Simulation summary

Formula	Space group	Functional	Energy width ΔE of the hyperbolic window [eV]	⟨ε_2^inter⟩ (800–2500 nm)
Ca2Pd3GaSi4	P-4m2	DFT (r2SCAN)	0.00	33